When N replacing O adjacent to Ti replacing Zr in monoclinic ZrO2 (charge +2, spin 1/2, on the O site with 3 Zr at a mean 2.09 Å, about C1 symmetry, nucleus: Zr with 7 O at 2.02 to 2.29 Å, 3.07 Å from the atom with the most spin) is calculated with r2SCAN on HSE06 geometries (remark: hardly checked against measurements for such a metal; the isotropic part is numerically unsure by about 3 MHz; the isotropic part lacks core polarization; in a test radical the isotropic part was over 25% off the all-electron value), the isotropic hyperfine parameter a for zirconium-91 is -19.6 MHz.